Calculations on an O atom (bonded to 1 In and 2 Zn; 3.51 Å from the defect) at an O vacancy (charge +2; the missing O was bonded to 1 Ga and 3 Zn; nearest metals Ga at 2.3 Å, Zn at 2.6 Å, Zn at 3.1 Å, Zn at 3.5 Å and Ga at 3.6 Å) in amorphous InGaZnO4 with a low mass density of 5.53 g cm⁻³ with LAK on r²SCAN geometries (remark: such values missed their lab check; a learned potential made the glass) yield a ¹⁷O quadrupole coupling C_Q (eQV_zz/h) of 3.53 MHz.